Computed values

| Compound | Symmetry | Theory | Result | observed |
|---|---|---|---|---|
| Rb2(NH2)Cl | P21/m | r2SCAN+rVV10 | density 2.86 g/cm³; cohesive energy 3.11 eV/atom | - |
| SrW3 | Cmcm | r²SCAN | density 10.01 g/cm³; energy above competing phases 96 meV/atom; cohesive energy 6.33 eV/atom; states at Fermi level 0.51 per eV per atom | - |
| Ag3ScZrTe5 | Cm | r2SCAN+rVV10 | density 6.52 g/cm³; cohesive energy 3.86 eV/atom | - |
| CrAgIn8 | P4/nmm | r²SCAN | density 7.51 g/cm³; cohesive energy 2.54 eV/atom; states at Fermi level 0.37 per eV per atom | - |
| BaSrTiF6 | P21 | r2SCAN+U | density 4.39 g/cm³; energy above competing phases 45 meV/atom | - |
| BaNiTe3 | P21/c | r²SCAN | density 5.99 g/cm³; energy above competing phases 33 meV/atom; cohesive energy 3.65 eV/atom; states at Fermi level 0.30 per eV per atom | - |
| TiSeF8 | P212121 | r2SCAN+rVV10 | density 3.31 g/cm³; energy above competing phases -6 meV/atom; cohesive energy 4.22 eV/atom | - |
| GeO2 | Fd-3m | r²SCAN | density 5.31 g/cm³; energy above competing phases 193 meV/atom; cohesive energy 4.81 eV/atom | GeO2 (phase not stated): density = 4.228 g/cm³ (given as specific gravity); GeO2 (rutile, P42/mnm): cohesive energy = 340.9 kcal/mol |
| TiIn2C | P4/nmm | r²SCAN | density 6.50 g/cm³; energy above competing phases 146 meV/atom; cohesive energy 4.62 eV/atom; states at Fermi level 0.26 per eV per atom | - |
| MoCo | P21/m | r²SCAN | density 9.57 g/cm³; energy above competing phases 137 meV/atom; cohesive energy 5.04 eV/atom; states at Fermi level 0.69 per eV per atom | - |
| Na4Li7Cu3SiTe9 | C2221 | HSEsol | density 4.42 g/cm³; energy above competing phases 52 meV/atom | - |
| FeScGeSe5 | P-1 | r2SCAN+rVV10 | density 4.73 g/cm³; energy above competing phases 68 meV/atom; cohesive energy 4.12 eV/atom | - |
| AgZn2F6 | P42/mnm | r²SCAN | density 5.22 g/cm³; energy above competing phases 38 meV/atom; cohesive energy 3.36 eV/atom | - |
| NbAuSn2 | I4/mmm | r²SCAN | density 10.88 g/cm³; energy above competing phases 213 meV/atom; cohesive energy 4.03 eV/atom; states at Fermi level 0.22 per eV per atom | - |
| pekovite (SrSi2B2O8) | - | r²SCAN | density 3.37 g/cm³; energy above competing phases -13 meV/atom; cohesive energy 6.52 eV/atom | - |
| Sc2InN3 | C2/m | r²SCAN | density 5.79 g/cm³; energy above competing phases 91 meV/atom; cohesive energy 5.53 eV/atom | - |